crystal, system, method, remark, infrared band strength per cell for out-of-plane polarisation [km/mol]
amorphous InGaZnO4 with 6.9 OH/nm², "band of the rock of CH3 bonded to C (mixed with the twist of CH2 bonded to C and Zn; the higher in wavenumber of 2 such; one mode per cell) at the reacting site after the step O-H* + ZnEt2 → O-ZnEt* + C2H6, cell covering 1.2 square nanometres", rev-vdW-DF2, "not checked against measurements; one small patch, and a learned potential made the glass; the product may have lower forms", 0.0